Compound; Space group; Method; Result; expt.
hexagonal Ba3RuN3; P63/m, #176; r²SCAN+rVV10; "ρ 5.78 g/cc; energy relative to competing phases -111 meV atom⁻¹; E_coh 4.69 eV per atom; D(EF) 0.14 per eV per atom"; -
TiRh3; Pm-3m; r2SCAN meta-GGA; "ρ 10.58 g/cc; D(EF) 0.82 per eV per atom"; density 10.51 g/cm³
triclinic K2PdH8F12; P-1, #2; r²SCAN+rVV10; "ρ 2.55 g/cc; E_coh 3.46 eV per atom"; -
cubic Pt6In2B; Fm-3m, #225; DFT (PBEsol); "ρ 17.09 g/cc; D(EF) 0.52 per eV per atom"; -
cubic ScTiAl6; Fm-3m, #225; r2SCAN meta-GGA; "ρ 3.26 g/cc; energy relative to competing phases 25 meV atom⁻¹; E_coh 4.22 eV per atom; D(EF) 0.33 per eV per atom"; -
monoclinic Sb4S5I2; C2, #5; r²SCAN+rVV10; "ρ 4.63 g/cc; E_coh 2.99 eV per atom"; -
rhombohedral Hg3(SO4)S2; R3m, #160; rev-vdW-DF2; ρ 5.53 g/cc; -
tetragonal CdAl2SiAs4; I-42m, #121; r²SCAN+rVV10; "ρ 4.43 g/cc; energy relative to competing phases 5 meV atom⁻¹; E_coh 3.63 eV per atom"; -
trigonal ScAlF6; P312, #149; r2SCAN meta-GGA; "ρ 3.36 g/cc; E_coh 5.65 eV per atom"; -
rhombohedral KZn4P3; R-3m, #166; r2SCAN meta-GGA; "ρ 4.10 g/cc; energy relative to competing phases -8 meV atom⁻¹; E_coh 2.52 eV per atom"; -
trigonal LaCu4PO; P-3m1, #164; r²SCAN+rVV10; "ρ 7.33 g/cc; energy relative to competing phases 36 meV atom⁻¹; E_coh 4.99 eV per atom; D(EF) 0.29 per eV per atom"; -
cubic Ba2FeH6; Fm-3m, #225; r2SCAN meta-GGA; "ρ 4.62 g/cc; energy relative to competing phases -119 meV atom⁻¹; E_coh 3.07 eV per atom"; -